DFT results

HISS predicts that F on O's site in amorphous Ga-Zn oxide (Ga:Zn = 1:5) (at an O site originally bonded to Zn at 1.88 Å, Zn at 1.90 Å, Ga at 1.98 Å) (remark: a learned potential made the glass; not checked against measurements; one site in one model) has a Fermi level, counted upwards from the conduction band minimum, at which the ion takes two electrons and parts into a neutral O vacancy and a distant ion (charge +1) of 0.15 eV.
r2SCAN gives an O atom (bonded to 2 In and 2 Zn; 2.55 Å from the defect) (the lower in coupling of 2 such) at an O vacancy with one H 3.0 Å away (charge -1; as H on metal; the missing O was bonded to 1 Ga and 2 Zn; the metals nearest to the vacant site are Ga at 1.6 Å, Zn at 1.7 Å, Zn at 2.0 Å, Zn at 3.0 Å and Zn at 3.2 Å) in amorphous oxide with a metal composition of In:Ga:Zn = 5:1:3 (remark: such values missed their lab check; a learned potential made the glass; it may ionize in a larger cell; metals trap two of the electrons, and in HSE06 such forms are almost never as stable as charge +1) an electric quadrupole coupling constant C_Q of the O-17 nucleus of 1.33 MHz and an electric-field-gradient (EFG) asymmetry η of 0.23.
HSE06 ΔSCF predicts that an O atom (bonded to 2 Si at 1.59 to 1.60 Å with an angle of 138°; 4.8 Å from the defect's centre; 5.1 Å into the amorphous SiO2 from the interface at the Si face (0001) of 4H-SiC) at an O vacancy (charge 0; 2.3 Å into the amorphous SiO2 from the interface at the C face (000-1) of 4H-SiC) in a stack of nitrogen-containing SiO2 on the ±(0001) surfaces of 4H-SiC (remark: atoms' shifts narrowly missed their lab check; one small model of the interface) has an EB − ⟨EB⟩ for O 1s (average taken inside the amorphous SiO2 without the defect) of -0.21 eV.
HSE06 on r²SCAN geometries predicts that a recoiling N atom in BN in F-43m (bonded to 4 B, 184-atom cell at 0 K, kicked about 3° off [100], 52° from pointing at a bonded neighbour, on a line that passes 0.2 Å from the N atom 3.6 Å ahead, one trajectory after a recoil of 29.7 eV) (remark: not checked against measurements) has an E_stored (relaxed defect configuration) of 15.38 eV.